Calculated properties

At the WC level, MgCdSe2 in R-3m, no. 166 (remark: doubtful: it includes the strain energy of another functional's geometry) shows an energy relative to the P-6m2 structure of -30.26 meV/atom.
At the DFT (LDA) level, Mn2MoN in R3m, no. 160 (remark: doubtful: it includes the strain energy of another functional's geometry) shows an energy relative to the P-6m2 structure of 46.45 meV/atom.
At the vdW-DF2 level, HfZrN2 in R-3m, no. 166 (remark: doubtful: it includes the strain energy of another functional's geometry) shows an energy relative to the P-6m2 structure of -54.93 meV/atom.
According to WC, zirconium monotelluride in P63mc, no. 186 (remark: doubtful: it includes the strain energy of another functional's geometry) has an energy relative to the P-6m2 structure of 604.5 meV/atom.
At the DFT (LDA) level, ScAuGa in P-62m, no. 189 (remark: doubtful: it includes the strain energy of another functional's geometry) shows an energy relative to the P-6m2 structure of -21.00 meV/atom.